[DFT (PBEsol)] CrRh4NiAl2 [P4/mmm]: E_f = -0.50 eV atom⁻¹